| crystal | symmetry | case | functional | remark | ΔEf [eV] |
|---|---|---|---|---|---|
| NbMoN2 | No. 51 | neutral V_Nb, supercell size: 32 atoms, reference: pure elements | r²SCAN | - | 2.52 |
| TaWMo6 | P4/mmm | neutral Ta-on-Mo antisite (site 3 of 3), 32-atom cell, from the pure elements | r²SCAN+SOC | doubtful: it includes the strain energy of another functional's geometry | -0.23 |
| Au4In4Sn3Sb | No. 1 | neutral Sb_In (next to 4 Au, 3 In and 3 Sn), supercell size: 36 atoms, reference: pure elements | r²SCAN | - | 0.74 |
| YCu6Ge2 | No. 123 | neutral H_i, supercell size: 36 atoms, reference: pure elements | rMS-RPBEl | doubtful: it includes the strain energy of another functional's geometry | 0.40 |
| Ca2Cu3Zn | No. 69 | neutral Zn_Cu (site 1 of 2), supercell size: 36 atoms, reference: pure elements | r²SCAN | - | -0.31 |
| GeSi6C6Sn | No. 8 | neutral V_Si (site 4 of 6), supercell size: 42 atoms, reference: pure elements | r²SCAN | - | 5.72 |
| Rb5NaO2Te | P4/mmm | neutral Rb vacancy (12-fold site), 36-atom cell, from the pure elements | MACE-MPA-0 (machine-learned potential) | - | 1.45 |
| CaCd3O4 | P4/mmm | neutral Ca vacancy, 32-atom cell, from the pure elements | GGA-PBEsol | - | 8.30 |
| Rb2AsP2 | No. 69 | neutral V_P, supercell size: 30 atoms, reference: pure elements | GGA-PBEsol | - | 1.21 |
| YRhAu2 | P4/mmm | neutral Au vacancy, 32-atom cell, from the pure elements | r²SCAN-L | doubtful: it includes the strain energy of another functional's geometry | 1.04 |
| Y3Au2Ag | No. 123 | neutral V_Y (14-fold site), supercell size: 24 atoms, reference: pure elements | SevenNet-0 (machine-learned potential) | - | 1.56 |
| Fe2Pt3Ni3 | Pmmm | neutral Pt-on-Fe antisite, 32-atom cell, from the pure elements | r²SCAN+rVV10 | doubtful: it includes the strain energy of another functional's geometry | 0.81 |
| HfZr3S4Se4 | No. 1 | neutral V_Se (site 4 of 4), supercell size: 24 atoms, reference: pure elements | r²SCAN | doubtful: it includes the strain energy of another functional's geometry | 3.59 |
| KNaPb2Br6 | R3 | neutral Br-on-Pb antisite (site 2 of 2), 30-atom cell, from the pure elements | SevenNet-l3i5 (machine-learned potential) | - | 2.76 |
| Cs2RbK2CuSb2 | R-3m | neutral Cs-on-K antisite, 32-atom cell, from the pure elements | HSE | doubtful: it includes the strain energy of another functional's geometry | 0.22 |
| ScInZnSe3 | Cmcm | neutral In-on-Zn antisite, 36-atom cell, from the pure elements | r²SCAN | - | 1.70 |